DFT results

## Pca2₁ HfO2 with 6.25% Sn on the cation sites, epitaxially strained to the (111) plane of the polar phase at -2% biaxial strain, in its own lowest-energy orientation, single Hf30Sn2O64 SQS
PBEsol results
remark: not checked against measurements
relative energy (polar Pca2_1 film = 0): -0.5 meV per formula unit

## monoclinic Hf0.5Zr0.5O2 (P21/c), epitaxially strained to the (011) plane of the polar phase at -3% biaxial strain, in its own lowest-energy orientation, single Hf16Zr16O64 SQS
HSE06 on r2SCAN+rVV10 geometries results
remark: not checked against measurements
relative energy (polar Pca2_1 film = 0): -127.4 meV per formula unit

## Mg-doped monoclinic Hf0.5Zr0.5O2 (P21/c) with Mg on 6.25% of cation sites and charge-compensating vacancies on 3.12% of O sites, epitaxially strained to the (001) plane of the polar phase at +2% biaxial strain, in its own lowest-energy orientation, single Hf15Zr15Mg2O62 SQS
r2SCAN+rVV10 results
remark: not checked against measurements
relative energy (polar Pca2_1 film = 0): -72.7 meV per formula unit

## Y-doped antipolar orthorhombic Pbca Hf0.5Zr0.5O2 with 12.5% Y on the cation sites and 3.12% charge-compensating O vacancies on the O sites, epitaxially strained to the (111) plane of the polar phase at -2% biaxial strain, in its own lowest-energy orientation, single Hf14Zr14Y4O62 SQS
r2SCAN results
remark: not checked against measurements
relative energy (polar Pca2_1 film = 0): 7.0 meV per formula unit

## Y-doped, O-deficient tetragonal ZrO2 (P42/nmc) with Y on 12.5% of cation sites and compensating vacancies on 3.12% of O sites, epitaxially strained to the (111) plane of the polar phase at 0% biaxial strain, in its own lowest-energy orientation, single Zr28Y4O62 SQS
r2SCAN results
remark: the same calculation in r2SCAN+rVV10 missed its lab check; a more distorted form of the stress-free polar phase is lower
relative energy (polar Pca2_1 film = 0): -38.5 meV per formula unit

## Ba-doped, O-deficient tetragonal ZrO2 (P42/nmc) with Ba on 6.25% of cation sites and compensating vacancies on 3.12% of O sites, epitaxially strained to the (111) plane of the polar phase at +2% biaxial strain, in its own lowest-energy orientation, single Zr30Ba2O62 SQS
r2SCAN results
remark: the same calculation in r2SCAN+rVV10 missed its lab check; the polar phase is strongly distorted; the tetragonal cell is distorted, and is tetragonal only on average
relative energy (polar Pca2_1 film = 0): -8.2 meV per formula unit

## Pca2₁ Hf0.5Zr0.5O2 with 12.5% Ti on the cation sites, epitaxially strained to the (111) plane of the polar phase at 0% biaxial strain, in its own lowest-energy orientation, single Hf14Zr14Ti4O64 SQS
LDA results
remark: not checked against measurements
relative energy (polar Pca2_1 film = 0): 0.0 meV per formula unit

## HfO2:La (Pca2₁, 6.25% cation-site substitution, 1.56% of O sites vacant for charge balance), epitaxially strained to the (111) plane of the polar phase at +2% biaxial strain, in its own lowest-energy orientation, single Hf30La2O63 SQS
LDA results
remark: not checked against measurements
relative energy (polar Pca2_1 film = 0): 0.0 meV per formula unit